DFT results

| compound | case | functional | remark | result |
|---|---|---|---|---|
| amorphous HfO₂ with 6.7 OH/nm² | reaction [C8H17O3P]H* + Hf(NMe2)4 → [C8H17O3P]Hf(NMe2)3* + HNMe2 (Hf(NMe2)4 = tetrakis(dimethylamido)hafnium) at a full inhibitor layer of octylphosphonic acid (bound by OctPO3H2 + OH* → PC8H17O3* + H* + H2O; 5.0 per nm²), 1.19 nm² periodic slab model | HSE06-D3(BJ)//r2SCAN+rVV10 | not checked against measurements; from a constrained structure, not a true saddle; one patch of a glass that a learned potential made; the reference layer relaxed to a lower form | transition-state energy (relative to the separated reactants) 6.87 eV; activation barrier (from the adsorbed state) 7.47 eV |
| hydroxylated wz-ZnO(0001) slab with a bridging OH surface density of 5.6 nm⁻² | reaction O-H* + Ru(EtCp)2 → O-Ru(EtCp)* + EtCpH (Ru(EtCp)2 = bis(ethylcyclopentadienyl)ruthenium) at a full inhibitor layer of butanethiol (bound by BuSH + OH* → C4H9S* + H2O; 5.5 per nm²), less one molecule per cell,, 1.44 nm² periodic slab model | optB88-vdW//r2SCAN+rVV10 | not checked against measurements; from a constrained structure, not a true saddle; the polar slab has an unscreened field | transition-state energy (relative to the separated reactants) 3.93 eV; activation barrier (from the adsorbed state) 4.70 eV; shift of the transition-state energy by the inhibitor (inhibited less uninhibited surface, each at its best site) 3.33 eV |
| OH-covered wurtzite CoO(0001) (5.7 bridging OH/nm²) as a model for the native oxide on Co | reaction Ru(tmm)(CO)3 → Ru(tmm)(CO)2* + CO (Ru(tmm)(CO)3 = tricarbonyl(trimethylenemethane)ruthenium) at a full inhibitor layer of butylphosphonic acid (bound by BuPO3H2 → PC4H10O3* + H*; 2.8 per nm²), 1.40 nm² periodic slab model | optB88-vdW//r2SCAN+rVV10 | not checked against measurements; this method nearly closes the oxide's gap | transition-state energy (relative to the separated reactants) 1.38 eV; activation barrier (from the adsorbed state) 2.24 eV; shift of the transition-state energy by the inhibitor (inhibited less uninhibited surface, each at its best site) 0.75 eV |
| methylated amorphous SiO₂ with 2.8 × 10¹⁴ Si-CH₃/cm² and 1.4 × 10¹⁴ OH/cm² (SiOCH model) | reaction O-[C3H9Si]* + Si(OH)(OtBu)3 → O-Si(OtBu)3* + [C3H9Si]OH (Si(OH)(OtBu)3 = tris(tert-butoxy)(hydroxy)silane) at a full inhibitor layer of (dimethylamino)trimethylsilane (bound by SiMe3(NMe2) + H* → SiC3H9* + C2H7N; 0.7 per nm²), 1.45 nm² periodic slab model | r2SCAN+rVV10 | not checked against measurements; a higher saddle may lie on the way; from a constrained structure, not a true saddle; one patch of a glass that a learned potential made; the slab may have a lower form | transition-state energy (relative to the separated reactants) 2.42 eV; activation barrier (from the adsorbed state) 3.35 eV |
| clean Co(0001) | reaction CoCp(CO)2 → Co(CO)2* + C5H5* (CoCp(CO)2 = dicarbonyl(cyclopentadienyl)cobalt) at a full inhibitor layer of butanethiol (bound by BuSH → C4H9S* + ½ H2; 6.1 per nm²), 1.47 nm² periodic slab model | optB88-vdW//r2SCAN+rVV10 | not checked against measurements; the inhibitors move aside, over an unknown barrier; the top may be a constrained point on the way into the layer | transition-state energy (relative to the separated reactants) 3.63 eV; shift of the transition-state energy by the inhibitor (inhibited less uninhibited surface, each at its best site) 5.71 eV |
| clean W(110) | reaction Hf(NMe2)4 → C8H23HfN4* + H* (by C-H scission; Hf(NMe2)4 = tetrakis(dimethylamido)hafnium) at a full inhibitor layer of FC6H4NH2 (bound by FC6H4NH2 → C6H5NF* + ½ H2; 2.7 per nm²), 1.48 nm² periodic slab model | rev-vdW-DF2//r2SCAN+rVV10 | not checked against measurements; other bonds change too | transition-state energy (relative to the separated reactants) -1.28 eV; shift of the transition-state energy by the inhibitor (inhibited less uninhibited surface, each at its best site) 1.76 eV |
| clean Mo(110) | reaction [C8H17O3P]H* + MoO2Cl2 → [C8H17O3P]MoOCl2(OH)* at a full inhibitor layer of octylphosphonic acid (bound by OctPO3H2 → PC8H18O3* + ½ H2; 5.9 per nm²), less one molecule per cell,, 1.54 nm² periodic slab model | optB88-vdW//r2SCAN+rVV10 | not checked against measurements; an unconfirmed saddle; other bonds change too; the reference layer relaxed to a lower form | transition-state energy (relative to the separated reactants) 0.13 eV; activation barrier (from the adsorbed state) 1.11 eV |
| TiN(111), with a full layer of O in the places of the next N, and H on one O in three | reaction O-H* + Mo(C6H6)2 → O-Mo(C6H6)(C6H6·H)*, 0.93 nm² cell | r2SCAN+rVV10 | this method missed its lab check on barriers; a lower path may exist; a structure isn't fully relaxed; the path was followed in a higher electronic state | transition-state energy (relative to the separated reactants) 0.94 eV |
| bare Ru(0001) | reaction [C8H20NSi]* + Hf(NMe2)4 → NMe2* + [C8H20NSi]Hf(NMe2)3* (Hf(NMe2)4 = tetrakis(dimethylamido)hafnium) at a full inhibitor layer of butyl(dimethylamino)dimethylsilane (bound by SiMe2(nBu)(NMe2) → SiC8H20N* + ½ H2; 1.9 per nm²), less one molecule per cell,, 1.57 nm² cell | r2SCAN+rVV10 | not checked against measurements; from a constrained structure, not a true saddle | transition-state energy (relative to the separated reactants) 0.39 eV; activation barrier (from the adsorbed state) 2.77 eV |
| OH/H-terminated Si₀.₅Ge₀.₅(100) (Si-OH and Ge-H on every dimer, alternating from side to side along the row) | reaction Ge-H* + MoOCl4 → Ge-(MoOCl4·H)*, 1.22 nm² periodic slab model | HSE06-D3(BJ)//r2SCAN+rVV10 | r2SCAN+rVV10 missed its lab check on barriers; one random arrangement of the alloy | transition-state energy (relative to the separated reactants) -0.55 eV |
| Mo native oxide, modeled as a-MoO₃ with 4.1 OH/nm² | reaction Ru(EtCp)2 → C14H17Ru* + H* (by C-H scission; Ru(EtCp)2 = bis(ethylcyclopentadienyl)ruthenium) at a full inhibitor layer of aniline (bound by aniline + OH* → C6H6N* + H2O; 2.7 per nm²), 1.46 nm² periodic slab model | rev-vdW-DF2//r2SCAN+rVV10 | not checked against measurements; from a constrained structure, not a true saddle; one patch of a glass that a learned potential made | transition-state energy (relative to the separated reactants) 0.71 eV; activation barrier (from the adsorbed state) 1.54 eV; shift of the transition-state energy by the inhibitor (inhibited less uninhibited surface, each at its best site) 0.46 eV |
| bare Cu(111) | reaction NiCp2 → C10H9Ni* + H* (by C-H scission; NiCp2 = bis(cyclopentadienyl)nickel) at a full inhibitor layer of aniline (bound by aniline → C6H6N* + ½ H2; 5.4 per nm²), 1.48 nm² cell | optB88-vdW//r2SCAN+rVV10 | not checked against measurements; a surface atom is drawn up, over an unknown barrier; from a constrained structure, not a true saddle; its electronic state is in doubt | transition-state energy (relative to the separated reactants) 2.27 eV; activation barrier (from the adsorbed state) 2.81 eV; shift of the transition-state energy by the inhibitor (inhibited less uninhibited surface, each at its best site) 2.33 eV |
| amorphous Al₂O₃ with 7.2 OH/nm² | reaction O-H* + AlMe2(OiPr) → O-AlMe2* + iPrOH (AlMe2(OiPr) = isopropoxodimethylaluminium) at a full inhibitor layer of (dimethylamino)trimethylsilane (bound by SiMe3(NMe2) + H* → SiC3H9* + C2H7N; 2.7 per nm²), 1.11 nm² periodic slab model | r2SCAN+rVV10 | not checked against measurements; one patch of a glass that a learned potential made; the slab has a lower form; the top may be a constrained point on the way into the layer | transition-state energy (relative to the separated reactants) -0.26 eV; activation barrier (from the adsorbed state) 1.06 eV |
| amorphous Si₃N₄ with surface densities of 4.3 NH₂ and 4.3 NH per nm² | reaction N-H* + Ru(EtCp)2 → N-Ru(EtCp)* + EtCpH (Ru(EtCp)2 = bis(ethylcyclopentadienyl)ruthenium) at a full inhibitor layer of (3-aminopropyl)triethoxysilane (bound by APTES → SiC9H22NO3* + H*; 1.7 per nm²), 1.16 nm² periodic slab model | rev-vdW-DF2//r2SCAN+rVV10 | not checked against measurements; an unconfirmed saddle; its edge-sharing tetrahedra may be unusually reactive; one patch of a glass that a learned potential made; the reference layer relaxed to a lower form; the slab has a lower form | transition-state energy (relative to the separated reactants) 1.99 eV; activation barrier (from the adsorbed state) 2.77 eV; shift of the transition-state energy by the inhibitor (inhibited less uninhibited surface, each at its best site) 0.36 eV |
| AlN(0001), with NH2 on three in four of the top Al atoms and NH3 on the rest, carrying the product of Ru(chd)(CO)3 → Ru(chd)(CO)2* + CO | reaction Ru(chd)(CO)2* + H2 → Ru(chd)(CO)(H2)* + CO (with further changes of bonds), 1.00 nm² periodic slab model | optB88-vdW//r2SCAN+rVV10 | not checked against measurements; a higher saddle may lie on the way; the ligand could probably leave far faster unaided; the polar slab has an unscreened field; the reference surface relaxed to a lower form; the saddle may be that of another motion; the surface rearranged as it relaxed | transition-state energy (relative to the separated reactants) 2.09 eV |